First-principles data

Bi2Se2S (space group Immm) by r2SCAN+rVV10 shifted to the HSE06 gap => RI (long-wavelength limit) 4.46, high-frequency dielectric constant ε_∞ 19.9, real part of the complex refractive index at 589 nm 5.48, optical anisotropy Δn in the long-wavelength limit 1.493, birefringence value (Δn) at λ = 589 nm 1.589, direct-transition absorption onset at α = 1 × 10⁴ cm⁻¹ 0.87 eV
PbSnBrCl3 (space group Cmcm) by r2SCAN+rVV10 shifted to the HSE06 gap => RI (long-wavelength limit) 2.07, high-frequency dielectric constant ε_∞ 4.27, real part of the complex refractive index at 589 nm 2.19, optical anisotropy Δn in the long-wavelength limit 0.109, birefringence value (Δn) at λ = 589 nm 0.210, Abbe's number 9.8